r2SCAN+U gives NaLa2NpO6 in P21/c a mean Bader basin volume (Na) of 8.5 Å³, a mean Bader basin volume (La) of 19.5 Å³, a mean Bader basin volume (Np) of 15.0 Å³ and a mean Bader basin volume (O) of 15.8 Å³.
r2SCAN meta-GGA gives LaMg10Pd2 in Fmmm a mean Bader basin volume (La) of 28.8 Å³, a mean Bader basin volume (Mg) of 14.3 Å³ and a mean Bader basin volume (Pd) of 44.0 Å³.
r2SCAN+U gives Sr3ZnNiO6 in R-3c a mean Bader basin volume (Sr) of 15.6 Å³, a mean Bader basin volume (Zn) of 10.3 Å³, a mean Bader basin volume (Ni) of 6.7 Å³ and a mean Bader basin volume (O) of 12.8 Å³.
r2SCAN meta-GGA predicts that Y6NiIr5 in Cmmm has a mean Bader basin volume (Y) of 13.9 Å³, a mean Bader basin volume (Ni) of 20.1 Å³ and a mean Bader basin volume (Ir) of 26.9 Å³.
r2SCAN meta-GGA predicts that Sr6SnO8 in Fm-3m has a mean Bader basin volume (Sr) of 17.4 Å³, a mean Bader basin volume (Sn) of 10.6 Å³ and a mean Bader basin volume (O) of 17.6 Å³.
r2SCAN+U predicts that Tl2CaFe3F12 in C2/m has a mean Bader basin volume (Tl) of 34.7 Å³, a mean Bader basin volume (Ca) of 12.1 Å³, a mean Bader basin volume (Fe) of 8.0 Å³ and a mean Bader basin volume (F) of 15.5 Å³.
r2SCAN meta-GGA gives orthorhombic caesium dihydrogen arsenate a mean Bader basin volume (Cs) of 37.5 Å³, a mean Bader basin volume (H) of 1.3 Å³, a mean Bader basin volume (As) of 8.4 Å³ and a mean Bader basin volume (O) of 18.8 Å³.
r2SCAN+rVV10 predicts that CaLa3Bi4 in Pm-3m has a mean Bader basin volume (Ca) of 15.9 Å³, a mean Bader basin volume (La) of 25.2 Å³ and a mean Bader basin volume (Bi) of 48.9 Å³.